Calculated properties

AM05 predicts that AlGaSe$_5$ (space group I-4, tetragonal) has a ΔE$_{mix}$ vs. I4/m Ga$_2$Se$_5$ and I4/m Al$_2$Se$_5$ of 1.370 meV/atom.